DFT results

At the r2SCAN+rVV10 with HSE06 band edges level, cubic ZnGa2O4(110) grown on B3 AlSb(110) shows an Ev(ZnGa2O4) - Ev(AlSb) of -3.49 eV and an Ec(ZnGa2O4) - Ec(AlSb) of -0.624 eV. At the r2SCAN+rVV10 with HSE06 band edges level, cubic Ar(100) grown on cubic BaTe(100) shows an Ev(Ar) - Ev(BaTe) of -6.47 eV and an Ec(Ar) - Ec(BaTe) of 1.89 eV. According to r2SCAN+rVV10 with HSE06 band edges, trigonal MgO2H2(0001) grown on rhombohedral Ga2O3(0001) has an Ev(MgO2H2) - Ev(Ga2O3) of -0.711 eV and an Ec(MgO2H2) - Ec(Ga2O3) of 1.20 eV. At the r2SCAN+rVV10 with HSE06 band edges level, TiO2(101) [I41/amd] grown on orthorhombic OsP2(010), coincidence cell 2 shows an Ev(TiO2) - Ev(OsP2) of -2.01 eV and an Ec(TiO2) - Ec(OsP2) of 0.208 eV. According to r2SCAN+rVV10 with HSE06 band edges, hexagonal CdSe(11-20) grown on cubic Mg2Sn(110), coincidence cell 3 has an Ev(CdSe) - Ev(Mg2Sn) of -1.70 eV and an Ec(CdSe) - Ec(Mg2Sn) of -0.286 eV. At the r2SCAN+rVV10 with HSE06 band edges level, hexagonal GaN(10-10) grown on hexagonal MoTe2(0001) shows an Ev(GaN) - Ev(MoTe2) of -1.23 eV and an Ec(GaN) - Ec(MoTe2) of 0.766 eV. According to r2SCAN+rVV10 with HSE06 band edges, Fm-3m HfO2(111) on P-31m InSiTe3(0001) has an Ev(HfO2) - Ev(InSiTe3) of -2.45 eV and an Ec(HfO2) - Ec(InSiTe3) of 2.11 eV. At the r2SCAN+rVV10 with HSE06 band edges level, cubic YN(100) grown on cubic GaAs(100) shows an Ev(YN) - Ev(GaAs) of -1.37 eV and an Ec(YN) - Ec(GaAs) of -1.61 eV. At the r2SCAN+rVV10 with HSE06 band edges level, Fm-3m Cs2PtCl6(111) on Fm-3m Rb2PtCl6(111) shows an Ev(Cs2PtCl6) - Ev(Rb2PtCl6) of -0.0553 eV and an Ec(Cs2PtCl6) - Ec(Rb2PtCl6) of 0.0841 eV. At the r2SCAN+rVV10 with HSE06 band edges level, cubic GaN(110) grown on cubic AlP(110) shows an Ev(GaN) - Ev(AlP) of -0.693 eV and an Ec(GaN) - Ec(AlP) of 0.0456 eV. According to r2SCAN+rVV10 with HSE06 band edges, trigonal La2O3(0001) grown on rhombohedral RbErS2(0001) (remark: 4f levels left out) has an Ev(La2O3) - Ev(RbErS2) of -3.86 eV and an Ec(La2O3) - Ec(RbErS2) of -1.75 eV. At the r2SCAN+rVV10 with HSE06 band edges level, orthorhombic AgCu2PS4(010) grown on tetragonal CuAlS2(101), coincidence cell 2 shows an Ev(AgCu2PS4) - Ev(CuAlS2) of -0.0733 eV and an Ec(AgCu2PS4) - Ec(CuAlS2) of -0.715 eV. According to r2SCAN+rVV10 with HSE06 band edges, hexagonal ZnO(11-20) grown on layered LiNbO2(0001) has an Ev(ZnO) - Ev(LiNbO2) of -2.56 eV and an Ec(ZnO) - Ec(LiNbO2) of -2.39 eV. According to r2SCAN+rVV10 with HSE06 band edges, tetragonal MgF2(100) grown on orthorhombic perovskite BaTiO3(100), coincidence cell 2 has an Ev(MgF2) - Ev(BaTiO3) of -3.41 eV and an Ec(MgF2) - Ec(BaTiO3) of 2.70 eV. At the r2SCAN+rVV10 with HSE06 band edges level, tetragonal Ba2SnO4(001) grown on zircon-type ZrSiO4(110) shows an Ev(Ba2SnO4) - Ev(ZrSiO4) of 1.49 eV and an Ec(Ba2SnO4) - Ec(ZrSiO4) of -0.577 eV. According to r2SCAN+rVV10 with HSE06 band edges, Fm-3m Be2C(111) on F-43m BP(111)B has an Ev(Be2C) - Ev(BP) of 0.186 eV and an Ec(Be2C) - Ec(BP) of 0.145 eV. According to r2SCAN+rVV10 with HSE06 band edges, Pnma LaScO3(001) on Fm-3m CaS(100) has an Ev(LaScO3) - Ev(CaS) of -1.26 eV and an Ec(LaScO3) - Ec(CaS) of 1.18 eV. At the r2SCAN+rVV10 with HSE06 band edges level, rhombohedral GeSb2Te4(0001) grown on rhombohedral BaTiF6(11-20) shows an Ev(GeSb2Te4) - Ev(BaTiF6) of 5.98 eV and an Ec(GeSb2Te4) - Ec(BaTiF6) of -0.430 eV. At the r2SCAN+rVV10 with HSE06 band edges level, cuprite Cu2O(111) grown on trigonal MgAl2C2(0001) shows an Ev(Cu2O) - Ev(MgAl2C2) of -0.789 eV and an Ec(Cu2O) - Ec(MgAl2C2) of -1.36 eV. At the r2SCAN+rVV10 with HSE06 band edges level, tetragonal Nd2O2Te(101) grown on trigonal La2O3(01-11) (remark: 4f levels left out) shows an Ev(Nd2O2Te) - Ev(La2O3) of 2.78 eV and an Ec(Nd2O2Te) - Ec(La2O3) of -0.325 eV. At the r2SCAN+rVV10 with HSE06 band edges level, orthorhombic TlAgTe(001) grown on trigonal Se(10-10) shows an Ev(TlAgTe) - Ev(Se) of 0.757 eV and an Ec(TlAgTe) - Ec(Se) of 0.0613 eV. According to r2SCAN+rVV10 with HSE06 band edges, monoclinic HfS3(001) grown on hexagonal ZnO(11-20) has an Ev(HfS3) - Ev(ZnO) of -0.354 eV and an Ec(HfS3) - Ec(ZnO) of -0.938 eV. At the r2SCAN+rVV10 with HSE06 band edges level, β-TeO3(10-11) grown on rhombohedral Ba2PCl(10-14) shows an Ev(TeO3) - Ev(Ba2PCl) of -3.22 eV and an Ec(TeO3) - Ec(Ba2PCl) of -1.89 eV. According to r2SCAN+rVV10 with HSE06 band edges, Ibam Ba2ZnBi2(010) on P3221 SiO2(01-11) has an Ev(Ba2ZnBi2) - Ev(SiO2) of 4.53 eV and an Ec(Ba2ZnBi2) - Ec(SiO2) of -3.30 eV.